Calculated properties

slab model of the orthorhombic Pca21 Hf₀.₅Zr₀.₅O₂ (111) surface (free-standing, 5 cation layers), polar axis c, Hf and Zr in alternate planes, with 1 × (O added as a peroxide) on each face per 45 Å² cell by LDA on r2SCAN+rVV10 geometries (remark: not checked against measurements; it may have no barrier to the lower form; only metastable) => vacuum level (VL) offset of the +P face with respect to the −P face -1.73 eV
slab model of the orthorhombic Pca21 HfO₂ (101) surface (free-standing, 8 cation layers), polar axis c, at +1.5% biaxial strain, bare by HSE06 on r2SCAN+rVV10 geometries (remark: not checked against measurements; it may have no barrier to the lower form; only metastable) => vacuum level (VL) offset of the +P face with respect to the −P face -1.70 eV
slab model of the orthorhombic Pca21 ZrO₂ (101) surface (free-standing, 8 cation layers), polar axis c, with 1 × (O added as a peroxide) on each face per 37 Å² cell by r2SCAN on r2SCAN+rVV10 geometries (remark: not checked against measurements; it may have no barrier to the lower form; only metastable) => vacuum level (VL) offset of the +P face with respect to the −P face -2.92 eV